Computed values

When Al,Gd-codoped polar orthorhombic (Pca2_1) HfO2 with Al on 3.12% and Gd on 3.12% of the cation sites and compensating vacancies on 1.56% of the O sites (zero stress, one Hf30AlGdO63 special quasirandom structure (SQS)) is calculated with r2SCAN+rVV10, the density is 10.181 g/cm³ and the effective polar phonon frequency is 304 cm-1.
When ethylcyclopentadienyl adsorbates on ruthenium (10-15) (supercell area of 1.35 nm²) is calculated with RPBE//rev-vdW-DF2 (remark: not checked against measurements; a forced packing, past saturation), the mean formation energy per adsorbate (3.7 per nm², against CH4(g) and H2(g)) is 8.04 eV and the mean formation energy per adsorbate (4.4 per nm², against CH4(g) and H2(g)) is 8.68 eV.
When polar orthorhombic (Pca21) ZrO2 with Ce on 6.25% of the cation sites ((001)-oriented film at -3% biaxial strain, single Zr30Ce2O64 special quasirandom structure) is calculated with LDA (remark: not checked against measurements), the computed band gap (counting any defect levels) is 2.25 eV.
We ran B2GP-PLYP-D3(BJ)//ωB97X-D3(BJ) on gaseous Rh(hfac)(C2H4)2 (name: bis(ethylene)(hexafluoroacetylacetonato)rhodium) (remark: not checked against measurements) and found that its vertical ionization energy is 8.34 eV, its adiabatic ionization energy is 8.14 eV, its vertical electron affinity is 1.02 eV, its adiabatic electron affinity is 1.51 eV and its anion vertical detachment energy is 1.77 eV.
We ran r2SCAN+rVV10//rev-vdW-DF2 on SiF* + H* → HF* + Si* on Rh(211) (remark: not checked against measurements; the slab's lower magnetic state isn't used) and found that its reaction energy (each species adsorbed separately) is 1.84 eV.
When half-Heusler PdMgSb (single-crystalline, (111) top surface, in-plane current with I ⟂ [10-1], specularity parameter p = 0 at all surfaces) is calculated with r2SCAN + a Boltzmann size-effect model (remark: not checked against measurements; its bulk resistivity comes from a calculation that missed its lab check), the thin-film resistivity at 295 K (5 nm thick) is 23.2 μΩ cm, the thin-film resistivity at 295 K (10 nm thick) is 16.5 μΩ cm and the thin-film resistivity at 295 K (20 nm thick) is 13.2 μΩ cm.
When the complexation equilibrium [Pd(H2O)4]²⁺ + C3H2O4²⁻ ⇌ [Pd(C3H2O4)(H2O)2] + 2 H2O in water (ligand, in any protonation state: malonate) is calculated with LC-ωPBE-D3(BJ)/SMD//B3LYP-D4 with no outer waters (remark: the same calculation in ωB97M-V/SMD missed its lab check; the method's mean absolute error on like measurements is 8.8 log units), the log10 of the binding constant at 25 °C is 25.9.
We ran HSE06 on a Zr-for-Al substitution in sapphire (aluminum oxide) (charge -1, spin 1, about C3 symmetry, nucleus: Al with 6 O at 1.82 to 2.01 Å, 3.45 Å from the atom with the most spin, mean of 3 alike) (remark: the isotropic part lacks core polarization) and found that its isotropic ²⁷Al hyperfine coupling a is 9.25 MHz and its axial ²⁷Al hyperfine coupling b (A∥ = a + 2b) is 0.64 MHz.
When the reaction Sn* + 4 F* + 2 Hhfac(g) → Sn vacancy + SnF2(hfac)2(g) + 2 HF(g) at a top Sn atom (originally bonded to 5 O and 1 F) on surface-fluorinated rutile-type SnO2(110) with an areal F density of 9.3 nm⁻² (1.29 nm² supercell) is calculated with RPBE//r2SCAN+rVV10 (remark: r2SCAN+rVV10 missed its lab check on which materials etch; sensitive to the slab's thickness), the overall reaction energy per atom removed is 2.74 eV.
When one CH4 molecule in a-SiOC (9 at.% C, H-free, Si42C10O64 supercell) (most favorable site in one cell, center to nearest glass atom 3.49 Å before insertion, shortest contact after insertion 2.76 Å for H–O) is calculated with PBE0-D3(BJ) on r2SCAN+rVV10 geometries (remark: not checked against measurements; the glass is a bond-switching model), the solution energy (from the free gas, negative if bound) is -0.39 eV.
We ran B2GP-PLYP-D3(BJ)//ωB97X-D3(BJ) on O-atom loss on electron ionization of gaseous N2O (products: N2⁺ + O + 2 e⁻) (parent molecule: nitrous oxide) (remark: this method's mean absolute error is over its lab check's limit) and found that its thermochemical threshold energy at 0 K is 17.27 eV.
When interstitial Cr in monoclinic hafnia (atoms exchanged with reservoirs of the pure elements) is calculated with rev-vdW-DF2 with HSE06 band edges (remark: a lower state may be missing; not checked against measurements), the formation energy with Fermi level in mid gap is 2.10 eV and the most stable charge with Fermi level in mid gap is 2 e.
When AlMgSi (space group Pnma, orthorhombic) is calculated with PBEsol + Boltzmann transport (remark: the same calculation in r2SCAN missed its lab check), the phonon-limited resistivity at 295 K (along a) is 28.4 μΩ cm, the phonon-limited resistivity at 295 K (along b) is 7.38 μΩ cm, the phonon-limited resistivity at 295 K (along c) is 9.88 μΩ cm and the phonon-limited resistivity at 295 K (averaged over directions) is 11.0 μΩ cm.
We ran ωB97M-V//ωB97X-D3(BJ) on the gas-phase dissociation AlCl(NH2)2⁺ → Al(NH2)2 + Cl⁺ (remark: not checked against measurements) and found that its dissociation energy at 0 K is 8.89 eV.
When the gas-phase ion-pair formation e⁻ + EtCpH → C6H7⁺ (SMILES [CH2]C1=CC=CC1) + CH3⁻ + e⁻ (parent molecule: 1-ethylcyclopentadiene) is calculated with r2SCAN-D4//ωB97X-D3(BJ) (remark: not checked against measurements), the thermochemical threshold energy at 0 K is 9.67 eV.
When an Er-for-Zn substitution in indium gallium zinc oxide (ZnInGaO4) (space group R3m, rhombohedral) (ordered cell, defect charge +1) is calculated with PBEsol (partly with r2SCAN force constants) + T-matrix (remark: not checked against measurements; the defect's scattering is probably a little low; a weak resonance can come from the cell's size; the real, disordered material conducts heat much less well), the resonant phonon-scattering frequency is 2.1 THz.
We ran r2SCAN + T-matrix and Boltzmann transport on S on O's site in wurtzite BeO (space group P63mc) (neutral, 1e20 defects/cm³) (remark: this method missed its lab check) and found that its lattice thermal conductivity at 300 K (perpendicular to c) is 209 W/(m K) and its lattice thermal conductivity at 300 K (along c) is 220 W/(m K).
We ran HISS on STHs (O-O peroxide defect, q = +2) in a-Ga-Zn-O (Ga/Zn = 2/1) (on atoms within a few Å of an O site at the VBM, initial O–Zn bond lengths 1.86, 1.87 and 1.90 Å, EF at the CBM, relative to the pristine film) (remark: a learned potential made the glass; not checked against measurements, and a related check on crystals missed; one site in one model) and found that its formation energy (charge +2) is 5.79 eV.
When one He atom in Al2SiO5 glass (at the bottleneck of one simulation cell, within a ring of 3 Al, 3 Si and 6 O, centered 1.84 Å from the nearest atom of the unperturbed glass, shortest contact He···O 2.15 Å) is calculated with PBE0-D3(BJ) on r2SCAN+rVV10 geometries (remark: not checked against measurements; a learned potential made the glass), the barrier to permeation (highest point of the easiest path through the glass, relative to the free gas) is 0.83 eV and the barrier to diffusion (highest point of the easiest path through the glass, relative to the lowest site) is 0.88 eV.
We ran r2SCAN ΔSCF on r2SCAN+rVV10 geometries on a C atom (in C9H24HfN3; bonded to 2 H, N and C; one of 3 alike) of the adsorbed product of the step Hf(NEtMe)4 → Hf(NEtMe)3* + NEtMe* on clean (100) surface of germanium with p(2×2) ordering of buckled dimers (adsorbed at an areal density of 0.78/nm²) (remark: not checked against measurements; the product may have lower forms) and found that its core-level C 1s binding-energy shift (relative to C bonded to 2 H, N and C in gaseous Hf(NEtMe)4) is -0.02 eV, its initial-state part of the C 1s shift (relative to C bonded to 2 H, N and C in gaseous Hf(NEtMe)4) is 1.64 eV and its final-state (screening) part of the C 1s shift (relative to C bonded to 2 H, N and C in gaseous Hf(NEtMe)4) is -1.66 eV.
We ran RPBE on In diffusion along the Σ5(210)[001] STGB in fcc Cu (remark: the same calculation in r2SCAN missed its lab check; may depend on the cell's width) and found that its activation energy including any defect formation (along [001]) is 1.18 eV, its activation energy including any defect formation (along [1-20]) is 1.18 eV, its activation energy in the easiest direction minus the bulk's is -0.29 eV and its activation energy in the easiest direction minus the bulk's, plus the segregation energy is -1.09 eV.
When the etch step SF6(g) → F (on 1 Zr) + F (on 2 Zr) + SF4 (on 1 Zr), where the SF4 is held only through its F, with no bond from its S to the surface (SF6 breaking its S-F bond) on unmodified (-111) face of monoclinic-phase ZrO2 (1.33 nm² supercell) is calculated with r2SCAN+rVV10 (remark: not checked against measurements; its electronic state is in doubt; the path was followed in a higher electronic state), the activation barrier (from the adsorbed state) is 1.57 eV, the transition-state energy (relative to the separated reactants) is 1.13 eV, the reverse barrier is 1.43 eV and the overall barrier (largest rise from any state to a later one) is 1.57 eV.
When ZrO2:Be (Pca2₁, 3.12% cation-site substitution, 1.56% of O sites vacant for charge balance) ((111)-oriented film at +2% biaxial strain, single Zr31BeO63 special quasirandom structure) is calculated with r2SCAN+rVV10, the volume per cation site is 34.64 Å³, the mean polar displacement of the anions from their fluorite sites is 0.221 Å and the mean in-plane stress (positive if tensile) is 4.6 GPa.
When the aqueous-phase deprotonation step [HfCl(OH)3(H2O)2] → [HfCl(OH)4(H2O)]⁻ + H⁺ is calculated with ωB97M-V/SMD//B3LYP-D4 with 12 explicit outer waters (remark: this method missed its lab check; the method's mean absolute error on like measurements is 1.6 log units), the pKa at 25 °C is 5.1 and the standard Gibbs energy of reaction at 25 °C is 29.2 kJ/mol.